| Formula | Space group | Functional | Largest site-resolved magnetic moment [Bohr magnetons] | Saturation magnetisation μ_0M_s [T] | Lowest energy among non-FM spin configurations, referenced to FM [meV per magnetic atom] |
|---|---|---|---|---|---|
| Na3Mn5Si8O24 | C2/m, #12 | r²SCAN+U+rVV10 | 4.11 | 0.57 | 2 |